First-principles data

(001) ZrO2 surface (Pnma, No. 62), film 14.5 angstroms in thickness by SevenNet-l3i5 (machine-learned potential) => surface energy σ 0.70 J/m^2 [experimental value: ZrO2 (amorphous): mean surface energy 0.7 J/m² (surface enthalpy, derived from experimental data)]
boron nitride (F-43m), Zn at the B position, 1 out of 27 by DFT (PBE) => substitution energy 7.28 eV